unsupported 4-cation-layer (001) slab cleaved from ferroelectric o-Hf₀.₅Zr₀.₅O₂ (Pca21), c-axis polarization, plane-by-plane Hf/Zr alternation, 1×2 surface supercell, 1 extra O²⁻ on the positive surface and as many missing from the negative surface per 53 Å²
functional: LDA on r²SCAN+rVV10 geometries
remark: not checked against measurements; it may have no barrier to the lower form; rough, as the bare film leaves this phase; only metastable
energy change from the bare film (per pair of charges put on the faces, negative if favorable): 2.078 eV

a single Sb adatom on bare β-Mo2N(001)
functional: rev-vdW-DF2
distance to the nearest N atom (at the easiest hop's saddle): 2.53 Å
height above the clean surface's outermost atom (at the easiest hop's saddle): 1.99 Å
Bader charge (at the easiest hop's saddle): -0.11 e
magnitude of its Hirshfeld spin moment (at the easiest hop's saddle): 0.00 μB

alpha-beryllia, B substitutional on Be, net magnetization 1 μB (q = -2), 0 μB (q = -3), metastable geometry for q = -3
functional: HISS
remark: it has rearranged away from the named sites; one charge is never the lowest (negative U)
mass-weighted displacement ΔQ between the charge states (-2/-3): 2.17 amu^½ Å
largest displacement of an atom between the charge states (-2/-3): 0.29 Å

single interstitial Li atom in a-GeS₂, q = 0, mean over supercells
functional: DFT (r2SCAN)
remark: not checked against measurements; a learned potential made the glass; charge or spin leaves the guest in some cells; the guest binds to a flaw of the glass in some cells; the glass settles at the lowest site, which raises the barrier
barrier to migrate 10 Å from its lowest site: 0.58 eV